Computed values

Within r2SCAN, tetragonal LaYAu2 in P4/mmm, #123 is found to have a field gradient Vzz (La) of -7.86 ×10²¹ V/m², a field gradient's asymmetry (La) of 0.00, a quadrupole coupling size (La) of 39.1 MHz, a highest NQR line (La) of 8.39 MHz, a field gradient Vzz (Y) of 2.61 ×10²¹ V/m² and a field gradient's asymmetry (Y) of 0.00.

Within r2SCAN, triclinic BaAg(SO4)2 in P-1, #2 is found to have a field gradient Vzz (S) of -1.47 ×10²¹ V/m², a field gradient's asymmetry (S) of 0.46, a quadrupole coupling size (S) of 2.47 MHz and a highest NQR line (S) of 1.28 MHz.

Within r²SCAN+rVV10, tetragonal CH3LaO7S in P43, #78 is found to have a field gradient Vzz (La) of -9.27 ×10²¹ V/m², a field gradient's asymmetry (La) of 0.46, a quadrupole coupling size (La) of 46.2 MHz, a highest NQR line (La) of 9.67 MHz, a field gradient Vzz (C) of 4.51 ×10²¹ V/m² and a field gradient's asymmetry (C) of 0.56.

Within r²SCAN+rVV10, CsRb2Bi2Cl9 in P-3m1 is found to have a field gradient Vzz (Cs) of -0.33 ×10²¹ V/m², a field gradient's asymmetry (Cs) of 0.00, a quadrupole coupling size (Cs) of 0.027 MHz, a highest NQR line (Cs) of 0.006 MHz, a field gradient Vzz (Rb) of 0.48 ×10²¹ V/m² and a field gradient's asymmetry (Rb) of 0.00.

Within r2SCAN, tetragonal ScTiRh6 in P4/mmm, #123 is found to have a field gradient Vzz (Sc) of 0.18 ×10²¹ V/m², a field gradient's asymmetry (Sc) of 0.00, a quadrupole coupling size (Sc) of 0.949 MHz, a highest NQR line (Sc) of 0.203 MHz, a field gradient Vzz (Ti) of -0.08 ×10²¹ V/m² and a field gradient's asymmetry (Ti) of 0.00.

Ni3PtAl4 in R3 was studied in r2SCAN, where its field gradient Vzz (Ni) equals 0.50 ×10²¹ V/m², its field gradient's asymmetry (Ni) equals 0.78, its quadrupole coupling size (Ni) equals 1.95 MHz and its highest NQR line (Ni) equals 1.07 MHz.

CeTiO3Br in C2/m was studied in r²SCAN+U, where its field gradient Vzz (Ti) equals 5.84 ×10²¹ V/m², its field gradient's asymmetry (Ti) equals 0.34, its quadrupole coupling size (Ti) equals 34.9 MHz, its highest NQR line (Ti) equals 7.38 MHz, its field gradient Vzz (Br) equals -3.55 ×10²¹ V/m² and its field gradient's asymmetry (Br) equals 0.94.

hexagonal SrZnIn in P-6m2, #187 was studied in r2SCAN, where its field gradient Vzz (Sr) equals 0.12 ×10²¹ V/m², its field gradient's asymmetry (Sr) equals 0.00, its quadrupole coupling size (Sr) equals 0.898 MHz, its highest NQR line (Sr) equals 0.150 MHz, its field gradient Vzz (Zn) equals 9.58 ×10²¹ V/m² and its field gradient's asymmetry (Zn) equals 0.00.

Within r2SCAN, Mg2NiAg in P4/mmm is found to have a field gradient Vzz (Mg) of -0.35 ×10²¹ V/m², a field gradient's asymmetry (Mg) of 0.91, a quadrupole coupling size (Mg) of 1.70 MHz, a highest NQR line (Mg) of 0.456 MHz, a field gradient Vzz (Ni) of 0.80 ×10²¹ V/m² and a field gradient's asymmetry (Ni) of 0.00.

MnHf3Se6 in R-3 was studied in r2SCAN, where its field gradient Vzz (Mn) equals -4.12 ×10²¹ V/m², its field gradient's asymmetry (Mn) equals 0.07, its quadrupole coupling size (Mn) equals 32.9 MHz, its highest NQR line (Mn) equals 9.86 MHz, its field gradient Vzz (Se) equals 5.39 ×10²¹ V/m² and its field gradient's asymmetry (Se) equals 0.40.

rhombohedral BaSr8As6 in R-3, #148 was studied in r²SCAN+rVV10, where its field gradient Vzz (Ba) equals 7.77 ×10²¹ V/m², its field gradient's asymmetry (Ba) equals 0.00, its quadrupole coupling size (Ba) equals 44.3 MHz, its highest NQR line (Ba) equals 22.2 MHz, its field gradient Vzz (As) equals -2.06 ×10²¹ V/m² and its field gradient's asymmetry (As) equals 0.30.

Within r2SCAN, cubic Ni3Cu in Pm-3m, #221 is found to have a field gradient Vzz (Ni) of 1.58 ×10²¹ V/m², a field gradient's asymmetry (Ni) of 0.00, a quadrupole coupling size (Ni) of 6.20 MHz, a highest NQR line (Ni) of 3.10 MHz and a field gradient Vzz (Cu) of 0.00 ×10²¹ V/m².

NaFe(SO4)F in C2/c was studied in r²SCAN+U, where its field gradient Vzz (S) equals 0.34 ×10²¹ V/m², its field gradient's asymmetry (S) equals 0.82, its quadrupole coupling size (S) equals 0.576 MHz, its highest NQR line (S) equals 0.318 MHz, its field gradient Vzz (F) equals 7.23 ×10²¹ V/m² and its field gradient's asymmetry (F) equals 0.54.

NiCuSi in P63/mmc was studied in r2SCAN, where its field gradient Vzz (Ni) equals 1.37 ×10²¹ V/m², its field gradient's asymmetry (Ni) equals 0.00, its quadrupole coupling size (Ni) equals 5.37 MHz, its highest NQR line (Ni) equals 2.69 MHz, its field gradient Vzz (Cu) equals -1.10 ×10²¹ V/m² and its field gradient's asymmetry (Cu) equals 0.00.

Within r²SCAN+U, orthorhombic CaV3O7 in Pnma, #62 is found to have a field gradient Vzz (Ca) of -2.41 ×10²¹ V/m², a field gradient's asymmetry (Ca) of 0.95, a quadrupole coupling size (Ca) of 2.38 MHz and a highest NQR line (Ca) of 0.460 MHz.

hexagonal CaRh3SnGe in P-6m2, #187 was studied in r2SCAN, where its field gradient Vzz (Ca) equals 0.85 ×10²¹ V/m², its field gradient's asymmetry (Ca) equals 0.00, its quadrupole coupling size (Ca) equals 0.834 MHz, its highest NQR line (Ca) equals 0.179 MHz, its field gradient Vzz (Rh) equals 5.31 ×10²¹ V/m² and its field gradient's asymmetry (Rh) equals 0.22.